Computed values

A (110) slab of monoclinic Ga2Pd6Sc (space group C2/m) (7.7-Å-thick slab) was studied in r2SCAN meta-GGA, where its surface energy equals 1.44 J/m².
Within mBEEF, the (001) surface of Ti2NbIn (space group Cmcm) (9.4 Å film) (remark: doubtful: it includes the strain energy of another functional's geometry) is found to have a surface energy of 1.83 J/m².
A (11-20) slab of hexagonal Y4ZnC2Bi (space group P-6m2) (7.2-Å-thick slab) was studied in HSE06 hybrid DFT (remark: doubtful: it includes the strain energy of another functional's geometry), where its surface energy equals 0.85 J/m².
Within r2SCAN meta-GGA, a (010) slab of orthorhombic RbCO2 (space group Pbam) (16.9-Å-thick slab) is found to have a surface energy of 1.48 J/m².
Within r2SCAN meta-GGA, a (010) slab of monoclinic Zn3Mg3S5Se (space group Cm) (5.9-Å-thick slab) is found to have a surface energy of 0.63 J/m².
A (010) slab of monoclinic W5V4 (space group C2/m) (4.3-Å-thick slab) was studied in CHGNet 0.3.0 (machine-learned potential), where its surface energy equals 2.36 J/m².
Within GGA-PBEsol, the (001) surface of WCr (space group Imma) (8.5 Å film) is found to have a surface energy of 3.41 J/m².
Within rMS-RPBEl, a (100) slab of tetragonal MoNbO4 (space group I-4m2) (6.0-Å-thick slab) (remark: doubtful: it includes the strain energy of another functional's geometry) is found to have a surface energy of 0.97 J/m².
A (110) slab of tetragonal Zn2PdTa (space group P4/mmm) (4.1-Å-thick slab) was studied in MS-PBEl (remark: doubtful: it includes the strain energy of another functional's geometry), where its surface energy equals 1.64 J/m².
Within HSE06 hybrid DFT, a (100) slab of tetragonal Sc5GeS4 (space group I4/m) (8.2-Å-thick slab) (remark: doubtful: it includes the strain energy of another functional's geometry) is found to have a surface energy of 0.92 J/m².
Within GGA-PBEsol, a (110) slab of orthorhombic Ni3Co2As2 (space group Ibam) (10.0-Å-thick slab) is found to have a surface energy of 1.62 J/m².
The (11-20) surface of ZrNb3Al2C2 (space group P3m1) (4.7 Å film) was studied in HSE06 hybrid DFT (remark: doubtful: it includes the strain energy of another functional's geometry), where its surface energy equals 2.56 J/m².
Within r2SCAN meta-GGA, a (10-10) slab of hexagonal Zn2Ag3La (space group P6_3/mmc) (11.8-Å-thick slab) is found to have a surface energy of 1.06 J/m².
Within DFT-LDA, a (11-20) slab of trigonal Cu2YAs2 (space group P-3m1) (4.0-Å-thick slab) (remark: doubtful: it includes the strain energy of another functional's geometry) is found to have a surface energy of 1.10 J/m².
A (100) slab of tetragonal GeTe (space group P4/m) (11.1-Å-thick slab) was studied in AM05, where its surface energy equals 0.10 J/m².
Within EAM (force field), a (11-20) slab of rhombohedral Cu2NiCo (space group R-3m) (4.9-Å-thick slab) is found to have a surface energy of 1.92 J/m².
The (001) surface of ZrSnO4 (space group C2/c) (3.8 Å film) was studied in r2SCAN meta-GGA, where its surface energy equals 1.02 J/m².
A (001) slab of tetragonal Ni4YP2 (space group P4_2/mnm) (7.1-Å-thick slab) was studied in SevenNet-l3i5 (machine-learned potential), where its surface energy equals 1.56 J/m².
Within PBEsol+D3(BJ), a (010) slab of monoclinic ordered MgGe0.5Si0.5O3 (space group P2_1/c) (7.6-Å-thick slab) (remark: doubtful: it includes the strain energy of another functional's geometry) is found to have a surface energy of 2.21 J/m².
Within vdW-DF, a (001) slab of orthorhombic BaAsF (space group Cmcm) (4.3-Å-thick slab) (remark: doubtful: it includes the strain energy of another functional's geometry) is found to have a surface energy of 0.58 J/m².
A (100) slab of tetragonal PdPt2Ti2 (space group P4/mbm) (7.3-Å-thick slab) was studied in HSE06 hybrid DFT (remark: doubtful: it includes the strain energy of another functional's geometry), where its surface energy equals 2.35 J/m².
Within r2SCAN meta-GGA, a (110) slab of cubic SnAuAg (space group F-43m) (11.3-Å-thick slab) is found to have a surface energy of 0.74 J/m².
The (001) surface of YCo4Sn2Ge4 (space group I-42m) (8.3 Å film) was studied in r2SCAN meta-GGA, where its surface energy equals 1.30 J/m².
A (110) slab of tetragonal PdMnNb2 (space group P4/mmm) (8.1-Å-thick slab) was studied in BLYP (remark: doubtful: it includes the strain energy of another functional's geometry), where its surface energy equals 1.59 J/m².
Within PBEsol+D3(BJ), a (001) slab of monoclinic BiO2 (space group C2/c) (14.6-Å-thick slab) (remark: doubtful: it includes the strain energy of another functional's geometry) is found to have a surface energy of 1.50 J/m².
A (100) slab of tetragonal Ag2NaCl3 (space group I4/mmm) (7.8-Å-thick slab) was studied in r2SCAN meta-GGA, where its surface energy equals 0.37 J/m².
Within GGA-PBEsol, the (11-20) surface of NiAs-type ScTe (space group P63/mmc) (6.1 Å film) is found to have a surface energy of 0.87 J/m².
Within GGA-PBEsol, a (10-10) slab of rhombohedral Rh4VMg3 (space group R-3m) (3.7-Å-thick slab) is found to have a surface energy of 2.02 J/m².
Within WC, the (010) surface of Sc2InN3 (space group Pmmn) (4.5 Å film) (remark: doubtful: it includes the strain energy of another functional's geometry) is found to have a surface energy of 1.19 J/m².
A (010) slab of orthorhombic RuV2 (space group Cmcm) (12.6-Å-thick slab) was studied in DFT-LDA (remark: doubtful: it includes the strain energy of another functional's geometry), where its surface energy equals 2.83 J/m².
Within PET-OMAD-S (machine-learned potential), a (110) slab of tetragonal CdSiP2 (space group I-42d) (10.0-Å-thick slab) is found to have a surface energy of 0.81 J/m².
A (11-20) slab of rhombohedral CuNiSr2 (space group R3m) (6.2-Å-thick slab) was studied in HSE06 hybrid DFT (remark: doubtful: it includes the strain energy of another functional's geometry), where its surface energy equals 0.65 J/m².